Computed values

formula & space group & system & functional & computed band gap [eV] \\
\hline
RhBaGe$_{3}$ & No. 107 & - & MS-B86bl & 0.00 \\
HfNiCuIn & F-43m & -3% biaxial strain in the (001) plane, other dimensions held & HISS+SOC & 0.00 \\